DFT results

crystal & symmetry & theory & magnetic moment [μB/atom] \\
\hline
ZnSnP2 & P3m1 & r2SCAN+rVV10 & 0.00 \\